Simulation summary

Formula, Symmetry, Case, Functional, Remark, Result, observed
Y2ScGaN4, R3m, -, HSE06 hybrid DFT, -, computed smallest direct gap 2.440 eV, -
AuK₃C₄N₄, R3c, -, GW (G0W0 from r2SCAN), -, computed smallest direct gap 7.070 eV, -
α-stannous sulfide, Pnma, -, DFT (PBEsol), doubtful: it relaxed to a cell whose proportions differ from the given one's by over 8%, computed smallest direct gap 0.635 eV, "smallest direct gap = 1.3 eV (orthorhombic, approximate)"
SiSn, Pmma, -, HSE06 hybrid DFT, -, computed smallest direct gap 0.273 eV, -
wurtz-stannite Cu₂MgSiSe₄, -, +2.4% uniaxial strain along [010], HSE06 hybrid DFT, -, computed smallest direct gap 2.077 eV, -
Mg2CdZnTe4, Cm, -1.5% uniaxial strain along [010], DD-RSH-CAM, -, computed smallest direct gap 2.706 eV, -
RhLiRbCsBr₆, P3m1, "+3% biaxial strain in the (11-20) plane, other dimensions held", GLLB-SC, -, computed smallest direct gap 2.932 eV, -
8H-zinc(II) sulfide, -, +1.6% biaxial strain in the (11-20) plane, HSE06 hybrid DFT, -, computed smallest direct gap 3.210 eV, "unstrained ZnS (8H, P63mc): band gap = 3.83 eV"
Ga5Al3TeSe7, P3m1, -, HISS+SOC, -, computed smallest direct gap 1.335 eV, -
strontium metasilicate (SrSiO₃), Pm3̄m, at 5 GPa, HSE06 hybrid DFT, -, computed smallest direct gap 5.787 eV, -
carbonyl sulphide (COS), R3m, -, HSE06+D3, -, computed smallest direct gap 6.373 eV, -
Al₃BN₂P₂, P4̄m2, +0.8% biaxial strain in the (001) plane, HISS, -, "computed smallest direct gap 1.643 eV; energy relative to the unstrained cell 1.292 meV/atom; mean in-plane stress, positive in tension 2.015 GPa", -
3C-carborundum, -, -, CAM-B3LYP, -, computed smallest direct gap 9.147 eV, "smallest direct gap = 5.8 eV (3C, X5v-X1c critical point transition, assigned with band calculation, reflectivity)"
ScRbGeCl₆, P312, -1.5% biaxial strain in the (10-10) plane, HSE06 hybrid DFT, -, "computed smallest direct gap 4.441 eV; energy relative to the unstrained cell 0.677 meV/atom; mean in-plane stress, positive in tension -0.231 GPa", -
anti-K2NiF4-type Ca₄As₂O, -, on the lattice of Ca4P2O, DFT-LDA, -, computed smallest direct gap 1.215 eV, -
RbTaO3, Cmmm, on the lattice of KTaO3, B3LYP, -, computed smallest direct gap 4.599 eV, -
CdRb₂F₂I₂, I4/mmm, -1.5% biaxial strain in the (001) plane, CAM-B3LYP, -, computed smallest direct gap 6.404 eV, -
GeSi7, I-42m, +2% biaxial strain in the (001) plane, HSE06 hybrid DFT, -, computed smallest direct gap 0.970 eV, -
TaSe2H, R3m, -, HSE06+D3(BJ), -, computed smallest direct gap 2.598 eV, -
Al₂BP₃, P3m1, +3% uniaxial strain along [0001], evGW0@r2SCAN, -, computed smallest direct gap 2.426 eV, -
Sn₂ZnBeN₄, I4̄, on the lattice of BeZnGe2N4, DFT-LDA, -, computed smallest direct gap 0.986 eV, -
lanthanum aluminum oxide (LaAlO₃), Imma, -, rSCAN, -, computed smallest direct gap 4.312 eV, "LaAlO3 (perovskite, R-3c): band gap = 5.6 eV"
ZnMg₃Se₄, Amm2, +2% biaxial strain in the (010) plane, HSE06 hybrid DFT, -, computed smallest direct gap 2.969 eV, -
ZrTiSi2O8, Immm, -, HSE06 hybrid DFT, -, computed smallest direct gap 2.911 eV, -